Calculated properties

We ran PBE0-D3(BJ)//ωB97X-D3(BJ) on the gas-phase ion-pair formation e⁻ + CrO2HEt → CrO2H⁻ + C2H5⁺ + e⁻ (remark: not checked against measurements; the double hybrid and the other functionals disagree) and found that its thermodynamic threshold energy at 0 K is 7.30 eV.
We ran LDA on tetragonal (P42/nmc) HfO2 with La on 6.25% of the cation sites and W on 3.12% of the cation sites (stress-free, one quasi-random Hf29La2WO64 cell) (remark: the same calculation in r2SCAN+rVV10 missed its lab check; the tetragonal cell is distorted, and is tetragonal only on average) and found that its ΔE vs. Pca2_1 is 15.2 meV per formula unit.